| crystal | system | method | remark | result |
|---|---|---|---|---|
| dissociative electron capture by NiF to give Ni + F⁻ in the gas phase | - | ωB97M-V//ωB97X-D3(BJ) | not checked against measurements | thermodynamic threshold (T = 0 K) 1.15 eV |
| wurtzite-type GaN with Sc substituting 25% of the cations in c-axis-oriented columns | variable-cell relaxation to zero stress, Ga36Sc12N48 supercell | DFT-r2SCAN | - | lattice parameter a 3.274 angstrom; c-axis length 5.205 angstrom |
| cuprite (Cu2O) | La-on-Cu substitution | DFT-HSE06 | - | shortest La–O bond length, q = +2 2.26 angstrom; La dopant offset from the lattice site at q = +2 0.95 angstrom; shortest La–O bond length, q = +1 2.28 angstrom; La dopant offset from the lattice site at q = +1 0.90 angstrom |
| the reactant complex of the gas-phase reaction HfCpCl3 + cyclo[NHSiH2NHSiH2] → Hf(cyclo[NSiH2NHSiH2])Cl3 + CpH | singlet; second reactant: a molecular model of a silazane ring of two Si; surface modeled: silicon nitride | ωB97M-V//ωB97X-D3(BJ) | not checked against measurements; a structure keeps a stray imaginary mode | enthalpy relative to the separated reactants at 298 K -55.2 kJ mol⁻¹ |
| amorphous InGaZnO4 of low density (4.75 g/cm³) | O atom (bonded to 2 In and 2 Zn at 1.92 to 2.46 Å), defect-free, quenched sample 2 | DFT-r2SCAN | such values missed their lab check; a learned potential made the glass | ¹⁷O quadrupolar coupling constant C_Q 3.66 MHz; electric-field-gradient (EFG) asymmetry η 0.31 |
| a shorted capacitor of wurtzite Ga0.67Sc0.33N (0001) between Ti-ended TiN(111) electrodes | 8 cation planes thick, ordered alloy with zigzag chains of the rarer cation, rock-salt TiN strained to fit the film, single domain | LDA on r2SCAN+rVV10 geometries | the same calculation in r2SCAN+rVV10 missed its lab check; an interface reacted; includes any change in the interface's bonding | ΔΦ_B for electrons (P away from electrode − P toward electrode) 0.67 eV |
| F adatom on Mo(110) already carrying 6.2 I atoms/nm² | supercell area of 1.12 nm² | rev-vdW-DF2 | - | sum of net atomic Bader charges over the adsorbate -0.72 e; change in work function due to adsorption 0.04 eV; upper end of the adsorbate's harmonic vibrational spectrum 391 cm-1 |
| Ca and Ti co-doped wurtzite AlN (8.33% and 8.33% of cation sites, respectively) | (0001) epitaxial film, -3% biaxial strain, alloy modeled by one Al40Ca4Ti4N48 SQS | r2SCAN+rVV10 | - | mean Born effective charge of nitrogen at right angles to the c axis -2.62 e; average Born effective charge of N along the c axis -2.78 e |
| amorphous In-Ga-Zn-O (In:Ga:Zn = 1:2:1) | O atom (bonded to 1 In and 2 Ga; 3.06 Å from the defect) at an O vacancy (charge 0; the missing O was bonded to 1 In and 2 Ga; nearest metals In at 1.6 Å, Ga at 1.7 Å, Ga at 2.9 Å, In at 3.1 Å and Zn at 3.4 Å) | LAK on r2SCAN geometries | such values missed their lab check; a learned potential made the glass; includes a lasting rearrangement of the glass | ¹⁷O quadrupolar coupling constant C_Q 4.41 MHz |
| amorphous In-Ga-Zn-O (In:Ga:Zn = 4:1:1) | In atom (bonded to 5 O; 3.80 Å from the defect) at interstitial H (charge -1; as H on metal; nearest metals Zn at 1.8 Å, In at 1.8 Å, In at 2.8 Å, Ga at 2.9 Å and In at 3.0 Å) | DFT-r2SCAN | such values missed their lab check, which had only other elements; a learned potential made the glass; usually not the lowest form at this charge | ¹¹⁵In NQCC (C_Q) 317 MHz; electric-field-gradient (EFG) asymmetry η 0.67 |
| wurtzite CoO(0001) with 5.7 bridging OH per nm² (a model of cobalt's native oxide) | reaction OH* + H2 → H* + H2O, 1.40 nm² cell, gas at 10 Pa | transition-state theory on optB88-vdW//r2SCAN+rVV10 | r2SCAN+rVV10 missed its lab check on barriers; this method nearly closes the oxide's gap; with estimated vibrations | decadic logarithm of the rate coefficient in s⁻¹ for reaction out of the adsorbed state at 250 °C 8.2 |
| α-cristobalite SiO2(101) with 4.9 Q³ silanols/nm² | surface O atom (bonded to Si, and to Si of the adsorbate; 0.1 Å above the adsorbate-free surface's top heavy atom) beside the adsorbed product of the step O-SiMe2(NMe2)* + H2O → O-SiMe(NMe2)(OH)* + CH4 (earlier: SiMe2(NMe2)2 binds at O-H and loses NMe2 as HNMe2), θ = 0.61 nm⁻² | PBEsol ΔSCF on r2SCAN+rVV10 geometries | its lab check passed, but had no case like this; the product may have lower forms | O 1s binding energy (referenced to the vacuum level of the adsorbate-free surface, calibrated to one measured line) 537.79 eV; O 1s binding energy shift relative to the substrate peak -0.15 eV |